Zr₃V₂C₅ (space group C2/m), C-site Ge (Ge(C)) (next to 3 V and 3 Zr), site fraction 1/15 by OFR2 => mean density of states in a window of roughly ±0.4 eV centred on E_F 0.326 states/eV per atom